DFT results

1. clean Si(001)-2×1 whose outermost atomic layer is Sb, reaction Te (adatom) + Sb (top layer) → Te (top layer) + Sb (adatom) (incorporation of an adatom), 2.36 nm² cell: rev-vdW-DF2//r2SCAN+rVV10 (remark: not checked against measurements) incorporation energy (negative if favourable) 0.65 eV
2. isolated system of one neutral vanadium atom and one neutral thallium atom, lowest electronic state found, relative to the separate atoms: scalar-relativistic r2SCAN (remark: not checked against measurements) interaction energy ΔE_int at 0.3 Å 10357.6 eV, interaction energy ΔE_int at 0.35 Å 6914.1 eV, interaction energy ΔE_int at 0.4 Å 4724.1 eV, interaction energy ΔE_int at 0.45 Å 3333.6 eV, interaction energy ΔE_int at 0.5 Å 2422.7 eV, interaction energy ΔE_int at 0.6 Å 1342.4 eV